DFT results

Formula & Symmetry & System & Method & Calculated electronic band gap [eV] \\
\hline
Mg$_{3}$Lu$_{4}$Al & P4/mmm & fixed Mg$_{3}$Sc$_{4}$Al cell & PBEsol & 0.00 \\